Calculated properties

Calculations on an ordered monolayer of the alkyne C8H6 (R-C≡CH → RCC* + ½ H2, R = phenyl) on Co(0001) (clean surface) with BEEF-vdW on rev-vdW-DF2 geometries (remark: not checked against measurements; a small difference, which magnifies errors) yield a ΔE per added molecule (3.17 → 3.81 molecules/nm², ΔE < 0 favorable) of -1.6 eV and a ΔE per added molecule (3.81 → 4.76 molecules/nm², ΔE < 0 favorable) of -1.1 eV. With HSE06 ΔSCF on r²SCAN+rVV10 geometries, we obtain for a surface O atom (bonded to H and 3 Y; 0.3 Å below the adsorbate-free surface's top heavy atom) beside reacted SiMe3Cl (split into C3H9Si (on O) and Cl (on Y)) on hydroxylated bixbyite Y2O3(111), with 3.1 bridging OH per nm² (coverage 0.52 per nm²) (remark: its lab check passed, but had no case like this; other products may be lower) an O 1s binding energy (referenced to the vacuum level of the adsorbate-free surface, calibrated to one measured line) of 535.96 eV and an O 1s BE shift from the substrate signal of 3.15 eV. Calculations on H transfer from adsorbed SiH₂I₂ to the Si/Ti-terminated C54-TiSi₂(131) surface (unit cell with a < b < c) to give SiHI₂* and H* with optB88-vdW//rev-vdW-DF2 (remark: not checked against measurements; an adsorbate has partly split) yield a ΔE_rxn (species adsorbed separately) of -0.48 eV. Calculations on wz-AlN:In,La with 12.5% In and 12.5% La as percentages of all cation sites (zero stress, one Al₃₆In₆La₆N₄₈ SQS supercell, best unconstrained minimum-energy path found for switching 48 f.u.) with HSE06 on r²SCAN+rVV10 geometries yield a calculated energy gap (at the transition state) of 3.23 eV. With r2SCAN, we obtain for a Zn atom (bonded to 5 O; 3.17 Å from the defect) at an O vacancy holding one H (charge -1; as H on metal; the missing O was bonded to 3 Ga; nearest metals Ga at 1.6 Å, Ga at 2.1 Å, Ga at 2.2 Å, Zn at 3.2 Å and Ga at 3.6 Å) in a-GaZnO (Ga:Zn = 5:1) (remark: not checked against measurements; a learned potential made the glass; metals trap two of the electrons; without the cell's charged background, about 0.2 eV higher per unit of positive charge; with the core hole its sign may differ) an initial-state chemical shift of the Zn 1s binding energy from its mean in the defect-free film of -0.02 eV and a Zn 1s binding energy shift in the initial-state approximation, relative to the same atom without the defect of 0.07 eV. Calculations on an O atom (neighbours Ga at 1.87 Å (which has 4 O), Zn at 2.01 Å (4 O), Zn at 2.08 Å (4 O), In at 2.30 Å (6 O)) in amorphous InGaZnO₄ quenched at 270 K/ps (defect-free, melt-quenched sample 5, broadened by 1 eV, energy scale aligned to the experimental peak of ZnO) with r²SCAN with a full core hole (remark: not checked against measurements; a learned potential made the glass) yield an O K-edge peak absorption cross section (single peak) of 1.62 Mb. With rev-vdW-DF2, we obtain for a bilayer of GaSe-type Ga2SSe (S-Ga-Ga-Se from the bottom) on GaS in AbbA BccB stacking (atomic planes listed from the bottom, A/B/C for anions, layers strained to share one in-plane unit cell) (remark: not checked against measurements) an E_v vs. top-surface vacuum level of -5.844 eV and an E_C − E_vac,top of -4.004 eV. Calculations on O₂* → 2 O* on EtCp/Rh(211) at 1.7 EtCp nm⁻² (cell cross-section 1.78 nm^2) with harmonic transition-state theory on RPBE//rev-vdW-DF2 (remark: it may split as it lands) yield a log10(k_f/s⁻¹) at 200 °C of 11.4, a log10(k_f/s⁻¹) at 300 °C of 11.7 and a log10(k_f/s⁻¹) at 400 °C of 11.9. With HSE06, we obtain for a vacant O site near the interface of orthorhombic-phase HfO₂(100) on amorphous Al₂O₃ (depth 5.8 Å in o-HfO₂ (from interface 2), 3-fold Hf-coordinated site) (remark: one site in one model) a total spin magnetic moment (q = -2) of 0.00 Bohr magnetons and a minimum Hf–Hf distance across the vacancy (q = -2) of 3.08 angstrom. With rev-vdW-DF2, we obtain for the Si-terminated HfSi(210) slab (bulk axes b < c < a) with adsorbed cyclic C(CH₃)CH₂CH₂CH₂CH₂ an adsorbate net charge from Bader charge analysis of -0.63 e, a work function change upon adsorption at one adsorbate per 1.07 nm² of -0.70 eV and a largest harmonic frequency of the adsorbed species of 2997 cm-1. Calculations on one F atom on free-standing monolayer 1H-WSe₂ with two Se vacancies, one in each face and as close as they can be with HSE06-D3(BJ) on r²SCAN+rVV10 geometries (remark: r2SCAN+rVV10 missed the one such barrier measured; bonds of the sheet break open; partly strain, at r2SCAN+rVV10's lattice constant) yield an energy of the penetration transition state with respect to the isolated atom of -1.75 eV, a through-sheet TS energy relative to ½ F₂ of -0.99 eV and a penetration TS energy referenced to an adatom on the defect-free sheet of -0.50 eV. With HSE06 on r²SCAN geometries, we obtain for a Zn atom (bonded to 5 O; 3.10 Å from the defect) at an O vacancy with one H 2.7 Å away (charge -1; as H on metal; the missing O was bonded to 3 In and 1 Zn; the metals nearest to the vacant site are In at 1.5 Å, In at 2.1 Å, Zn at 2.2 Å, In at 2.4 Å and In at 3.7 Å) in amorphous In-Zn oxide (In:Zn = 2:1) (remark: such values missed their lab check; a learned potential made the glass; it may ionize in a larger cell; metals trap two of the electrons, and in HSE06 such forms are almost never as stable as charge +1) a ⁶⁷Zn quadrupolar coupling constant C_Q of -24.0 MHz. With PBEsol at r²SCAN's lattice, we obtain for a P dopant on an Al site in α-Al₂O₃ (R3̄c, no. 167) (charge -2, C3 symmetry, atom: the defect's P, with 3 O as neighbours) an Einstein frequency along the stiffest axis (all other atoms fixed) of 368 cm-1. With harmonic transition-state theory on rev-vdW-DF2, we obtain for the reaction Ta((CH3)3CN)(N(CH3)2)2(NH)* → Ta((CH3)3CN)(N(CH3)2)(NH)* + N(CH3)2* on N-terminated ε-TaN(10-11) (remark: this method missed its lab check on barriers) a log10(k_f/s⁻¹) at 200 °C of 7.5, a log10(k_f/s⁻¹) at 300 °C of 8.2, a log10(k_f/s⁻¹) at 400 °C of 8.8 and a log10 of the site-normalized backward rate constant in s⁻¹ at unit coverages, 300 °C of -4.3. Calculations on HBr adsorbed on α-cristobalite SiO2(101) with 4.9 OCH3 per nm² (coverage 0.61 per nm², reacted: split into CH3Br (with CH3 from the surface, unbound) and H (on O), 1 Br-H bond opened) with ωB97M-V//r²SCAN+rVV10 (remark: not checked against measurements; other products may be lower) yield a reactive adsorption energy relative to the gas-phase molecule (negative = exothermic) of -0.77 eV. Calculations on an O atom (bonded to 1 In and 2 Ga; 3.82 Å from the defect) at an O vacancy (charge +2; the missing O was bonded to 1 In and 2 Ga; nearest metals Ga at 1.8 Å, In at 1.9 Å, Ga at 2.9 Å, Ga at 3.2 Å and In at 3.7 Å) in a-InGaO (In:Ga = 1:1) with LAK on r²SCAN geometries (remark: such values missed their lab check; a learned potential made the glass) yield a ¹⁷O C_Q of 4.71 MHz. With LAK on r²SCAN geometries, we obtain for a Ga atom (neighbours O at 1.85, 1.87 and 1.88 Å; H at 1.55 Å; nearest metal Ga at 2.95 Å; 1.55 Å from the defect) at an O vacancy holding two H (charge 0; as two H on metals; the missing O was bonded to 1 In, 2 Ga and 1 Zn; nearest metals Ga at 2.0 Å, Ga at 2.2 Å, In at 2.3 Å, Zn at 2.8 Å and Ga at 3.4 Å) in In-Ga-Zn oxide (amorphous, 2:3:1 metal atomic ratio) (remark: such values missed their lab check; a learned potential made the glass) a C_Q (e²qQ/h) of ⁷¹Ga of -19.4 MHz and a η (EFG) of 0.74. With r²SCAN+rVV10, we obtain for the band of the scissor of CH2 bonded to C and three Mo (one mode per cell) at the reacting site after the step ZnEt2 → ZnEt* + Et* on bare (110)-oriented Mo (supercell cross-section 1.1 nm²) (remark: not checked against measurements; the product may have lower forms) a surface-normal component of the infrared intensity per cell of 0.9 km/mol. With r²SCAN ΔSCF on HSE06 geometries, we obtain for an N atom (bonded to 3 Ge at 1.82 to 1.92 Å; 3.7 Å from the defect's centre; 0.9 Å into the amorphous GeO2 from the interface) at a Ge dangling bond (backed by three Ge) (charge -1; 0.5 Å into the Ge from the interface) in a stack of nitrided GeO2 on Ge(001) (remark: atoms' shifts narrowly missed their lab check; one small model of the interface) a ΔE_B(N 1s) relative to the same atom in the defect-free system of -0.34 eV. Calculations on an O vacancy near the interface between amorphous Al₂O₃ and bixbyite In₂O₃(001), Al₂O₃ on top (2.5 Å deep on the bixbyite In₂O₃ side of interface 2, site bound to 4 In) with r2SCAN (remark: one site in one model; the same calculation in HSE06 missed its lab check) yield a spacing of the (q/q−1) and (q+1/q) charge transition levels, U_eff = ε(q/q−1) − ε(q+1/q), at q = +1 of 0.14 eV. With rev-vdW-DF2//r²SCAN+rVV10, we obtain for the reaction O-H* + Ti(NEt2)4 → O-Ti(NEt2)3* + HNEt2 (first ligand exchange) on hydroxylated anatase TiO₂(001) with 4.7×10¹⁴ cm⁻² terminal OH groups (periodic surface cell, 1.28 nm²) (remark: r2SCAN+rVV10 missed its lab check on barriers; a barrierless path may exist; a higher saddle may lie on the way; a lower path may exist; crowded by its periodic images; no saddle was found) an E_a from the start of the path of 0.47 eV and an energetic span of the reaction path, desorption included (largest rise from any state to a later one) of 0.47 eV. With r2SCAN, we obtain for Ag diffusion along the coincidence interface of Cu(111) with bcc Ta(110) (CSL-type match of 14:10 surface cells, in-plane rotation 10.2°, Ta strain 3.1% and -2.7%) (remark: this method missed its lab check; an idealized interface) an E(substitutional Ag) − E(most stable Ag state there) of 0.00 eV and an energy difference between the substitutional Ag–vacancy pair on Cu sites and the most stable state of Ag there of 0.42 eV. With r2SCAN, we obtain for InP (F-43m) with Zr on 3.12% of the In sites (6.1×10²⁰ cm⁻³) (periodic array of neutral dopants, at the undoped r2SCAN+rVV10 lattice, site symmetry -42m) (remark: the same calculation in HSE06 missed its lab check; another form is close in energy, and other methods may prefer it; dopant states pin the Fermi level, so the carrier count is an estimate) a spin-orbit correction to the optical effective mass m*_opt in a rigid-band model of the pristine host at equal electron density of 2 %. Calculations on a S–vacancy defect pair (S_As–V_Ga) in zinc blende GaAs (F4̄3m, no. 216) (charge -2, atom: As with 3 Ga at 2.42 to 2.43 Å, 2.2 Å from the defect) with HSE06 ΔSCF on r²SCAN geometries (remark: such values missed their lab check; one k-point can split like atoms by about 0.3 eV) yield a ΔE_B(As 3d) relative to the perfect crystal of -1.16 eV. Calculations on the Mo monomer on Al(111) with a quarter of the first-layer atoms replaced by Sn with r²SCAN+rVV10 (remark: the adatom is metastable, as it's lower once it enters or rearranges the surface; the adatom is partly embedded, or the surface buckles under it; the added element's arrangement is assumed) yield a nearest Al neighbor distance at the minimum-energy binding site of 2.57 angstrom, a z_ad − z_top(clean) at the lowest-energy site of 0.29 angstrom and a size of the adatom's Hirshfeld spin moment at its lowest-energy binding site of 0.00 Bohr magnetons. Calculations on Mg on Si's site next to a vacancy of Si in 4H-SiC (P63mc) (on the hexagonal site of Si and the quasi-cubic site of Si, net spin 2 μB at charge -2 and 3 μB at charge -3) with DD-r²SCAN (remark: the same atoms are lower as another defect; the spin is unsure; may be a broken-symmetry spin state; the pair isn't bound at some charges; such values missed their lab check) yield a vertical emission energy for recombination of a conduction band electron with the defect in charge state -2 of 0.92 eV, a vertical photoionization energy for electron emission from charge state -3 of 1.43 eV, a vertical luminescence energy for valence-band hole capture, initial defect charge -3 of 2.08 eV and a vertical excitation energy from the VBM to the defect level, initial charge state -2 of 2.58 eV. Calculations on one Ta atom adsorbed on 4% biaxially tensile-strained free-standing pristine monolayer 1H-MoS₂ with RPBE on r²SCAN+rVV10 geometries (remark: not checked against measurements; a trap on the path costs more to leave; the highest hop lies on one face, not in the crossing; assumes that the spin changes freely) yield a barrier to cross the sheet from its landing position of 1.03 eV. Calculations on the reaction Ir(EtCp)(chd)* → Ir(cyclo[C(CHCH3)CHCHCHCH])(chd)* + H* on Ir(211) precovered with 7.7 NH per nm² (1.82 nm² cell, chd: 1,3-cyclohexadiene) with harmonic transition-state theory on RPBE//rev-vdW-DF2 (remark: may be too fast, as any rise to the separated fragments isn't counted) yield a log10(reaction probability per collision from the gas) at 300 °C, site blocking by the layer ignored of -34.7. Calculations on a Sc dopant on a La site in A-type La₂O₃ (charge -1, spin 1/2, about Cs symmetry, nucleus: La with 7 O at 2.39 to 2.84 Å, 3.75 Å from the atom with the most spin, mean of 2 alike) with PBEsol on HSE06 geometries (remark: hardly checked against measurements for such a metal; the cell is far too small for this state; the orbital term is left out, and may be large; the isotropic part lacks core polarization) yield a ¹³⁹La isotropic hyperfine coupling constant of 7.51 MHz and an anisotropic HF constant b of ¹³⁹La (defined by A∥ = a + 2b) of 6.22 MHz. With r2SCAN, we obtain for an O atom (bonded to 1 Ga and 3 Zn; 3.80 Å from the defect) at an O vacancy (charge 0; the missing O was bonded to 1 Ga and 3 Zn; nearest metals Ga at 1.6 Å, Zn at 1.7 Å, Zn at 2.6 Å, Zn at 2.8 Å and Ga at 3.2 Å) in amorphous Ga-Zn oxide (Ga:Zn = 1:5) (remark: not checked against measurements; a learned potential made the glass; with the core hole its sign may differ) an initial-state chemical shift of the O 1s binding energy from its mean in the defect-free film of 0.91 eV and an O 1s binding energy shift in the initial-state approximation, relative to the same atom without the defect of 0.12 eV. With r²SCAN ΔSCF on HSE06 geometries, we obtain for a Si atom (bonded to 3 Si at 2.37 Å; 2.2 Å from the defect's centre; 3.3 Å into the Si from the interface) at a Si vacancy (charge -2; 2.1 Å into the Si from the interface) in a stack of SiO₂/Si(001) (biaxial strain: 1.5%, compressive) (remark: atoms' shifts narrowly missed their lab check; one small model of the interface; the frozen core made Si's shifts 12% too large in test molecules) a ΔE_B(Si 2p) relative to the same atom in the defect-free system of -1.52 eV. With r2SCAN, we obtain for S migration by the interstitial mechanism in Mo2C (Pbcn) (at rest S takes a site of C and pushes that atom out, at the highest saddle for diffusion in three dimensions, S next to 6 Mo and 1 C, host C displaced off the lattice sites) a nearest S–Mo separation of 2.20 angstrom, a nearest S–C separation of 2.86 angstrom, a S distance to the closest unrelaxed Mo site (occupied sites only) of 1.87 angstrom and a distance from S to the nearest C vacancy of 2.0 angstrom.